Computed values

Formula & System & Theory & Remark & E$_{rem}$, lowest value among the sites found, any ligands sourced from the surface [eV] \\
\hline
initially bare Si(100), with buckled dimers (p(2×2)), after adsorbing 6.8 F per nm² & removal of one surface atom as SiF2(g), 1.18 nm² cell & r2SCAN+rVV10 & not checked against measurements; an upper bound & 4.92 \\
rearranged form of bare monoclinic HfO2(001), after adsorbing 5.7 HCl per nm² & removal of one surface atom as H2O(g), 1.05 nm² cell & rev-vdW-DF2//r2SCAN+rVV10 & not checked against measurements; a rebuilt layer, which a real surface needn't reach; an upper bound & 1.38 \\
Cl-covered Cu(111) at a coverage of 18.2 Cl atoms/nm², starting from the clean surface & removal of one surface atom as Cu(g), in-plane supercell area: 0.66 nm2 & RPBE//r2SCAN+rVV10 & not checked against measurements; a rebuilt layer, which a real surface needn't reach; an upper bound; r2SCAN+rVV10's magnetism here may be an artefact & 2.90 \\
H-covered Al(100) at a coverage of 0.8 H atoms/nm², starting from the clean surface & removal of one surface atom as Al(g), in-plane supercell area: 1.27 nm2 & RPBE//r2SCAN+rVV10 & not checked against measurements; an upper bound & 3.54 \\
initially bare Ge(100), with buckled dimers (p(2×2)), after adsorbing 15.6 F per nm² & removal of one surface atom as GeF3(g), 1.28 nm² cell & r2SCAN+rVV10 & not checked against measurements; a rebuilt layer, which a real surface needn't reach; an upper bound & 2.86 \\
Si$_{0.5}$Ge$_{0.5}$(100)-(2×1), initially with one H on each dimer atom, in which 3.3 H per nm² have been swapped for I & removal of one surface atom as SiI4(g), in-plane supercell area: 1.23 nm2 & rev-vdW-DF2//r2SCAN+rVV10 & not checked against measurements; an upper bound; one random arrangement of the alloy & 5.46 \\
($\bar{1}$11) surface of hydroxylated monoclinic ZrO$_{2}$, 4.5 bridging OH groups per nm², following adsorption of 6.0 HF per nm² & removal of one surface atom as ZrF4(g), in-plane supercell area: 1.33 nm2 & RPBE//r2SCAN+rVV10 & not checked against measurements; a rebuilt layer, which a real surface needn't reach; an upper bound & 2.08 \\
NiAl(110) + 8.7 Cl/nm² (adsorbed on the bare surface) & removal of one surface atom as NiCl2(g), in-plane supercell area: 0.92 nm2 & r2SCAN+rVV10 & not checked against measurements; an upper bound & 4.25 \\
rearranged OH-terminated amorphous InGaZnO$_{4}$ after adsorption of 0.9 HCl/nm² & removal of one surface atom as H2O(g), in-plane supercell area: 1.16 nm2 & rev-vdW-DF2//r2SCAN+rVV10 & not checked against measurements; a rebuilt layer, which a real surface needn't reach; an upper bound; one patch of a glass that a learned potential made & 0.99 \\
HBr-treated bixbyite In$_{2}$O$_{3}$(111) (bare before treatment, 3.4 HBr/nm² adsorbed) & removal of one surface atom as H2O(g), in-plane supercell area: 1.78 nm2 & HSE06//r2SCAN+rVV10 & not checked against measurements; an upper bound & 0.57 \\
TiN(100) + 11.2 Cl/nm² (adsorbed on the bare surface) & removal of one surface atom as TiCl(g), in-plane supercell area: 0.71 nm2 & r2SCAN+rVV10 & not checked against measurements; a rebuilt layer, which a real surface needn't reach; an upper bound & 6.71 \\
initially bare wurtzite ZnO(10$\bar{1}$0) with 0.7 O per 100 Å² each replaced by 2 F & removal of one surface atom as ZnF2(g), in-plane supercell area: 1.34 nm2 & r2SCAN+rVV10 & not checked against measurements; an upper bound & 4.42 \\
O-covered diamond(100) at 23.7 O atoms/nm², starting from the clean (2×1) symmetric-dimer surface & removal of one surface atom as CO(g), in-plane supercell area: 1.01 nm2 & HSE06//r2SCAN+rVV10 & not checked against measurements; a rebuilt layer, which a real surface needn't reach; an upper bound; r2SCAN+rVV10's magnetism here may be an artefact & 2.80 \\
F-covered Mo(110) at a coverage of 28.6 F atoms/nm², starting from the clean surface & removal of one surface atom as MoF2(g), in-plane supercell area: 0.84 nm2 & rev-vdW-DF2//r2SCAN+rVV10 & not checked against measurements; a rebuilt layer, which a real surface needn't reach; an upper bound & 4.42 \\